gaseous ScCp2(SiH3), name: bis(cyclopentadienyl)(silyl)scandium by ωB97X-D3(BJ) → shortest Sc-C distance (center to ligand) 2.432 Å, longest Sc-C distance (center to ligand) 2.446 Å, Sc-Si distance 2.691 Å, Cp-Sc-Cp angle 141 degrees, smallest Cp-Sc-Si angle 107 degrees, largest Cp-Sc-Si angle 111 degrees